Computed values

Ge_2O≡Ge dangling bond near the Ge(001)/HfO2 interface (0.4 Å into the Ge from interface 2, the lower (001) face of Ge against HfO2, total charge 0, reaction: Ge• + H2O → Ge-OH + H) was studied in HSE06 (remark: one path at one site in one model; the start was held apart, and is no minimum; the released atom ends up bonded, not free; may include a change elsewhere in the stack; the path dips below its start; not checked against measurements), where its reaction energy (final less initial state) equals 0.47 eV. Within HISS, an As DB (AsGaIn back-bonded) near Al2O3/In0.5Ga0.5As(001) with As termination (1.4 Å into the In0.5Ga0.5As from interface 2, the lower As-terminated (001) face of In0.5Ga0.5As against Al2O3, total charge 0, reaction: As-H + H′2 → As-H′ + HH′) (remark: one path at one site in one model; an end point may not be fully relaxed; the path dips below its start; not checked against measurements) is found to have a reaction energy (final less initial state) of 0.00 eV. Within r²SCAN, V_N defect in the interface region of HfO2 on GaN(0001) (1.5 Å into the GaN from interface 1, the Ga face, (0001), of GaN against HfO2, total charge +1, reaction: the N vacancy + H2 → 2 H on its cations) (remark: one path at one site in one model; the start was held apart, and is no minimum; may include a change elsewhere in the stack; the path dips below its end; not checked against measurements) is found to have a reaction energy (final less initial state) of -2.01 eV. an O dangling bond (backed by two Al) near the interface of amorphous Al2O3 on monolayer MoS2 (1.7 Å into the amorphous Al2O3 from interface 1, total charge 0, reaction: O-H + H′2 → O-H′ + HH′) was studied in RPBE (remark: one path at one site in one model; an end point may not be fully relaxed; the path dips below its start; not checked against measurements), where its reaction energy (final less initial state) equals -0.07 eV.